Compound; Space group; System; Method; Remark; Result
amorphous indium gallium zinc oxide with an atomic ratio of In:Ga:Zn = 5:1:6; -; O atom (bonded to 1 In and 3 Zn at 1.99 to 2.25 Å), quenched sample no. 4, free of defects; LAK on r²SCAN geometries; "such values missed their lab check; a learned potential made the glass"; quadrupole coupling C_Q of ¹⁷O -1.26 MHz
Si3Ge (P-4m2) with Ga on 6.25% of the Ge sites (7.5×10²⁰ cm⁻³); -; ordered alloy, periodic array of neutral dopants, at the undoped r2SCAN lattice, no spin-orbit coupling; TASK on r²SCAN geometries; not checked against measurements; number of free holes per dopant 1
diamond (C); -; fluorine substitutional (F_C), q = +1; r²SCAN; -; "on-site force constant of F (softest direction) 9.5 eV/Å²; on-site force constant of F (intermediate direction) 9.5 eV/Å²; on-site force constant of F (stiffest direction) 13.2 eV/Å²"
wurtzite AlN doped with Zr (6.25% of cation sites), charge-compensated by cation vacancies (2.08% of cation sites); -; 0 GPa, one Al₄₄Zr₃N₄₈ quasirandom supercell, spatially uniform +P to −P switching through P6_3/mmc; LDA; not checked against measurements; "switching barrier 129.6 meV per formula unit; energy of the reversed state relative to the start, with the dopants left in place 0.1 meV per formula unit; spontaneous polarization (half the charge switched along c) 125.9 μC/cm²"
Hf₂Ni₃Si₄; Cmce; geometry optimized at the r²SCAN level, axis convention a < c < b; HSE06 + Boltzmann transport with a constant mean free path; "the same calculation in r2SCAN missed its lab check; a component's sign depends on the scattering that is assumed; so anisotropic that a polycrystal's value can lie far from the mean"; "ordinary weak-field Hall coefficient at 295 K (negative if electron-like) (field along a) 10.2 ×10⁻¹⁰ m³/C; ordinary weak-field Hall coefficient at 295 K (negative if electron-like) (field along b) 2.09 ×10⁻¹⁰ m³/C; ordinary weak-field Hall coefficient at 295 K (negative if electron-like) (field along c) -0.331 ×10⁻¹⁰ m³/C; ordinary weak-field Hall coefficient at 295 K (negative if electron-like) (averaged over directions) 4.00 ×10⁻¹⁰ m³/C"
Mo(110)-(2×1) with 0.5 ML of O in threefold hollow sites; -; B atom (bonded to 3 F, and to O of the surface) of intact adsorbed BF3, coverage = 0.89/nm2; PBEsol ΔSCF on r²SCAN+rVV10 geometries; not checked against measurements; core-level B 1s binding-energy shift (relative to B bonded to 3 F in gaseous BF3, after adding the adsorbate-free surface's work function) -4.01 eV
aqueous-phase reaction of NH₂O⁻ with SiH₂(SiH₃)-SiH₃ (Si cluster model) that breaks the Si-Si bond; -; 3 added explicit waters, c(etchant) = 1 mol/L, along the associative path; ωB97M-V/C-PCM//B3LYP-D4; this method missed its lab check; Gibbs energy of the product complex relative to the separated reactants (25 °C) -69.1 kJ/mol
reaction Pt(CO)₃(PH₃)(g) → Pt(CO)₃(g) + PH₃(g); -; -; ωB97M-V//ωB97X-D3(BJ); not checked against measurements; bond dissociation energy at 0 K 0.65 eV